Calculated properties

According to PBE, the (111) surface of Co (space group Fm-3m) (10.1 Å film) has an electronic density of states near the Fermi level (within about 0.2 eV) of 1.147 states/eV per atom, a near-E_F spin polarization of -73.58 % and a max. atomic spin moment m_s of 1.734 Bohr magnetons.

According to PBE+D3(BJ), Mo4S5Se3 (space group Pm) has an a of 5.533 Å, a unit-cell edge length b of 3.196 Å, a cell length c of 12.34 Å, a density ρ of 5.943 g/cm^3, a mean NN distance of 2.431 Å and a β angle of the conventional unit cell of 90.01 °.